interstitial Co in amorphous Na2Si2O5, net charge +3, Fermi energy at midgap, cell average over ground-state sites by r2SCAN (remark: not checked against measurements; a learned potential made the glass) -> solution energy (against bulk Co) 3.95 eV, solution energy (against a free Co atom) -0.68 eV
rhodium silicide [No. 62], interstitial Ir atom (Ir_i) by PBEsol on r2SCAN geometries (remark: not checked against measurements; it pushes an atom of Rh off its site) -> solution energy (against bulk Ir) 3.06 eV
trinickel silicide [No. 221], phosphorus trapped by the silicon vacancy, P coordinated by 12 Ni, vacancy formation energy included, P referenced to P2 gas and removed Si to elemental Si by r2SCAN (remark: not checked against measurements) -> solution energy (without zero-point energy) -0.31 eV, solution energy (with zero-point energy) -0.30 eV
titanium disilicide [No. 63], Ag substituting for Ti (AgTi) by RPBE on r2SCAN geometries (remark: not checked against measurements) -> solution energy (against bulk Ag and bulk Ti) 4.30 eV
titanium tantalum nitride TiTaN2 [No. 141], interstitial H atom (H_i), energetically preferred site, H next to 2 Ta, 2 Ti, 4 N, reference state H2(g) by RPBE on rescaled r2SCAN geometries (remark: not checked against measurements; the real crystal is probably full of vacancies, unlike this ideal one) -> solution energy (without zero-point energy) 2.28 eV, solution energy (with zero-point energy from r2SCAN) 2.43 eV
tantalum disilicide [No. 180], Nb substituting for Ta (NbTa), chemical potentials bounded by the elemental phases or spontaneous vacancy formation, competing compounds not considered by PBEsol on r2SCAN geometries (remark: not checked against measurements) -> solution energy (Ta-rich, Nb from bulk Nb) -0.24 eV, solution energy (Si-rich, Nb from bulk Nb) -1.99 eV
RuO2 [P42/mnm], C trapped at a vacancy of Ru, C next to 3 O, including the vacancy's formation, C taken from CH4 with release of H2, removed Ru referred to the pure element by r2SCAN+rVV10 on rescaled r2SCAN geometries (remark: not checked against measurements; run without spin, though r2SCAN would give the crystal moments) -> solution energy (without zero-point energy) 3.48 eV, solution energy (with zero-point energy from r2SCAN) 3.00 eV
RhAl [Pm-3m], Sc on Rh's site by optB86b-vdW on r2SCAN geometries (remark: not checked against measurements; may not be converged with the cell's size) -> solution energy (against bulk Sc and bulk Rh) 2.29 eV